Simulation summary

Ba2PtAgN (P4/mmm); WC; near-Fermi-level density of states (DOS, window half-width ≈ 0.2 eV): 0.401 states/eV per atom
TiRh4Zn2Ge (P4/mmm); r²SCAN; ρ(300 K): 12 micro-ohm cm